DFT results

At the optB88-vdW level, a (100)-oriented surface of Li3NbO4 (I4/mmm) (6.1 Å thin film) (remark: doubtful: it includes the strain energy of another functional's geometry) shows a surface formation energy of 0.9 J m⁻².
According to HSE06, a (10-10)-oriented surface of CaSnZn (P63mc) (4.0 Å thin film) (remark: doubtful: it includes the strain energy of another functional's geometry) has a surface formation energy of 0.9 J m⁻².
According to HSE06, a (001)-oriented surface of C2UW (Pnma) (5.5 Å thin film) (remark: doubtful: it includes the strain energy of another functional's geometry) has a surface formation energy of 3.3 J m⁻².
At the PET-MAD-S 1.6 (machine-learned potential) level, a (010)-oriented surface of Hf3P (Cmcm) (15.4 Å thin film) shows a surface formation energy of 2.1 J m⁻².
According to HSE06, a (101)-oriented surface of Ca2Rh (I4/mcm) (6.9 Å thin film) (remark: doubtful: it includes the strain energy of another functional's geometry) has a surface formation energy of 0.7 J m⁻².
According to HSE06, a (100)-oriented surface of AgAlTe2 (Pmn21) (8.8 Å thin film) has a surface formation energy of 0.2 J m⁻².
At the GGA-PBEsol level, a (001)-oriented surface of Ba2Se3 (P-1) (19.5 Å thin film) shows a surface formation energy of 0.3 J m⁻².
At the r²SCAN+SOC level, a (10-10)-oriented surface of GeNbTi (P-62m) (17.8 Å thin film) (remark: doubtful: it includes the strain energy of another functional's geometry) shows a surface formation energy of 2.3 J m⁻².
According to r²SCAN+D3(BJ), a (010)-oriented surface of ordered YSc0.5Ga0.5N2 (C2/m) (6.5 Å thin film) has a surface formation energy of 2.1 J m⁻².
According to GGA-PBEsol, a (010)-oriented surface of ClLuO3Se (Pnma) (3.4 Å thin film) has a surface formation energy of 0.5 J m⁻².
According to BLYP, a (010)-oriented surface of N5OZr6 (C2/m) (4.8 Å thin film) (remark: doubtful: it includes the strain energy of another functional's geometry) has a surface formation energy of 2.6 J m⁻².
At the SevenNet-0 (machine-learned potential) level, a (110)-oriented surface of CuInMgPt (F-43m) (9.0 Å thin film) shows a surface formation energy of 0.7 J m⁻².
According to r²SCAN, a (100)-oriented surface of Ge2NbTi2 (P4/mbm) (10.2 Å thin film) has a surface formation energy of 2.4 J m⁻².
At the GGA-PBEsol level, a (0001)-oriented surface of AgAu3Pd3 (P63/m) (11.7 Å thin film) shows a surface formation energy of 1.2 J m⁻².
According to HSE06, a (010)-oriented surface of In2Pt3Sb (Cmcm) (10.6 Å thin film) (remark: doubtful: it includes the strain energy of another functional's geometry) has a surface formation energy of 1.0 J m⁻².
According to r²SCAN+D4, a (110)-oriented surface of Al2SSi (I-42d) (7.8 Å thin film) has a surface formation energy of 0.9 J m⁻².
At the r²SCAN level, the (100) surface of La4Ag3Sn (I4/mmm) (13.5 Å film) shows a surface formation energy of 0.8 J m⁻².
At the HSE06 level, a (110)-oriented surface of RuSnTiV (F-43m) (6.7 Å thin film) (remark: doubtful: it includes the strain energy of another functional's geometry) shows a surface formation energy of 2.1 J m⁻².
According to PBEsol+SOC, a (0001)-oriented surface of Co2Si3 (P-3m1) (4.6 Å thin film) (remark: doubtful: it includes the strain energy of another functional's geometry) has a surface formation energy of 1.7 J m⁻².
According to GGA-PBEsol, the (001) surface of ZrBi (P213) (5.8 Å film) has a surface formation energy of 0.6 J m⁻².
According to GGA-PBEsol, the (101) surface of Nb4MoGe3 (I4/mcm) (9.0 Å film) has a surface formation energy of 2.1 J m⁻².
At the r²SCAN level, a (001)-oriented surface of O3ReSr (C2/m) (12.5 Å thin film) shows a surface formation energy of 1.2 J m⁻².
At the HISS level, the (010) surface of TiCu3O4 (Cm) (4.4 Å film) (remark: doubtful: it includes the strain energy of another functional's geometry) shows a surface formation energy of 0.8 J m⁻².
According to r²SCAN+rVV10, a (110)-oriented surface of Ag3Al3Cu (I4mm) (6.3 Å thin film) has a surface formation energy of 1.2 J m⁻².